## MgPd3Ga (Cmcm)
r2SCAN meta-GGA results
mean atomic volume: 14.8 A^3/atom

## Zr3Ru3Ge2B (P-62m)
r2SCAN meta-GGA results
mean atomic volume: 15.4 A^3/atom